{"formula": "amorphous Ge34Sb20Te30S16", "xc": "r²SCAN+rVV10", "remark": "a learned potential made the glass", "density [g/cm^3]": 5.172, "E-modulus [GPa]": 28.964, "mean coordination number (MCN)": 2.940, "average bond length [Å]": 2.643, "formation energy [eV/atom]": -0.004}
{"formula": "amorphous AsSbS (atomic ratio As:Sb:S = 36:11:53)", "xc": "a learned potential", "density [g/cm^3]": 3.410, "number density [atoms/nm³]": 35.804, "average CN": 2.482}
{"formula": "amorphous Si59Mg41 oxynitride with 21% N", "xc": "r²SCAN+rVV10", "remark": "a learned potential made the glass", "density [g/cm^3]": 2.818, "E-modulus [GPa]": 119.829, "mean cationic coordination number ⟨CN⟩": 4.335, "average bond length [Å]": 1.846, "formation energy [eV/atom]": -2.564}
{"formula": "amorphous Fe67Ti19Zr14", "xc": "DFT (r2SCAN)", "remark": "a learned potential made the glass", "density [g/cm^3]": 6.895, "mean coordination number (MCN)": 12.54, "average bond length [Å]": 2.735, "formation energy [eV/atom]": 0.020}
{"formula": "amorphous Co81Ta19", "xc": "DFT (r2SCAN)", "remark": "a learned potential made the glass", "density [g/cm^3]": 11.210, "mean coordination number (MCN)": 12.505, "average bond length [Å]": 2.589, "formation energy [eV/atom]": 0.063}
{"formula": "MoNi glass (atomic ratio Mo:Ni = 72:28)", "xc": "DFT (r2SCAN)", "remark": "a learned potential made the glass", "density [g/cm^3]": 9.84}
{"formula": "amorphous Y–Si–Ti–Hf–O (19.8 at.% Y, 9.9 at.% Si, 4.4 at.% Ti, 2.6 at.% Hf and 63.4 at.% O)", "xc": "r²SCAN+rVV10", "remark": "a learned potential made the glass", "density [g/cm^3]": 4.72}
{"formula": "amorphous La–Ti–Zr–Hf–O (17.8 at.% La, 8.3 at.% Ti, 5.8 at.% Zr, 4.4 at.% Hf and 63.7 at.% O)", "xc": "r²SCAN+rVV10", "remark": "a learned potential made the glass", "density [g/cm^3]": 6.08}
{"formula": "amorphous Si–Al–Ti–O (20.3 at.% Si, 13.5 at.% Al, 1.8 at.% Ti and 64.4 at.% O)", "xc": "a learned potential", "density [g/cm^3]": 2.414, "number density [atoms/nm³]": 70.904, "mean cationic coordination number": 4.123}
{"formula": "amorphous Si–Ge–Al–O (23.2 at.% Si, 5.8 at.% Ge, 5.1 at.% Al and 65.8 at.% O)", "xc": "r²SCAN+rVV10", "remark": "a learned potential made the glass", "density [g/cm^3]": 2.528, "E-modulus [GPa]": 65.167, "mean cationic coordination number ⟨CN⟩": 4.010, "average bond length [Å]": 1.660, "formation energy [eV/atom]": -2.744}
{"formula": "FeCoB glass (atomic ratio Fe:Co:B = 67:21:12)", "xc": "DFT (r2SCAN)", "remark": "a learned potential made the glass", "density [g/cm^3]": 7.688, "mean coordination number (MCN)": 12.41, "average bond length [Å]": 2.509, "formation energy [eV/atom]": 0.052}
{"formula": "amorphous In–Ga–Al–Zn–O (17.4 at.% In, 15 at.% Ga, 5.3 at.% Al, 2.8 at.% Zn and 59.4 at.% O)", "xc": "r²SCAN+rVV10", "remark": "a learned potential made the glass", "density [g/cm^3]": 5.81}
{"formula": "amorphous Al–Hf–Ta–O (21.9 at.% Al, 11.3 at.% Hf, 3.3 at.% Ta and 63.6 at.% O)", "xc": "r²SCAN+rVV10", "remark": "a learned potential made the glass", "density [g/cm^3]": 6.06}
{"formula": "amorphous Zn–In–O (29.4 at.% Zn, 16.5 at.% In and 54.1 at.% O)", "xc": "r²SCAN+rVV10", "remark": "a learned potential made the glass", "density [g/cm^3]": 6.13}
{"formula": "FeCoB glass (atomic ratio Fe:Co:B = 52:34:14)", "xc": "DFT (r2SCAN)", "remark": "a learned potential made the glass", "density [g/cm^3]": 7.85}
{"formula": "amorphous Sn53Zn40Ge7 oxide", "xc": "r²SCAN+rVV10", "remark": "a learned potential made the glass", "density [g/cm^3]": 6.159, "E-modulus [GPa]": 111.657, "mean cationic coordination number ⟨CN⟩": 5.178, "average bond length [Å]": 2.027, "formation energy [eV/atom]": -1.695}
{"formula": "amorphous Si5Te49Se46", "xc": "r²SCAN+rVV10", "remark": "a learned potential made the glass", "density [g/cm^3]": 4.97}
{"formula": "amorphous Zn37Sn34Ga29 oxide", "xc": "r²SCAN+rVV10", "remark": "a learned potential made the glass", "density [g/cm^3]": 5.946, "E-modulus [GPa]": 118.305, "mean cationic coordination number ⟨CN⟩": 4.915, "average bond length [Å]": 1.994, "formation energy [eV/atom]": -1.779}
{"formula": "CuZrFeP glass (atomic ratio Cu:Zr:Fe:P = 34:23:21:22)", "xc": "DFT (r2SCAN)", "remark": "a learned potential made the glass", "density [g/cm^3]": 6.99}
{"formula": "amorphous SbTe (atomic ratio Sb:Te = 59:41)", "xc": "r²SCAN+rVV10", "remark": "a learned potential made the glass", "density [g/cm^3]": 5.991, "E-modulus [GPa]": 23.802, "mean coordination number (MCN)": 2.767, "average bond length [Å]": 2.898, "formation energy [eV/atom]": 0.047}
{"formula": "amorphous In89Sn11 oxide", "xc": "r²SCAN+rVV10", "remark": "a learned potential made the glass", "density [g/cm^3]": 6.805, "E-modulus [GPa]": 107.238, "mean cationic coordination number ⟨CN⟩": 5.628, "average bond length [Å]": 2.147, "formation energy [eV/atom]": -1.778}
{"formula": "amorphous Ti–Ta–Hf–Te–O (15.4 at.% Ti, 8 at.% Ta, 2.2 at.% Hf, 6.4 at.% Te and 68 at.% O)", "xc": "r²SCAN+rVV10", "remark": "a learned potential made the glass", "density [g/cm^3]": 5.56}
{"formula": "amorphous GeAsTe (atomic ratio Ge:As:Te = 24:20:56)", "xc": "r²SCAN+rVV10", "remark": "a learned potential made the glass", "density [g/cm^3]": 5.26}
{"formula": "TaCoW glass (atomic ratio Ta:Co:W = 76:13:11)", "xc": "DFT (r2SCAN)", "remark": "a learned potential made the glass", "density [g/cm^3]": 15.9}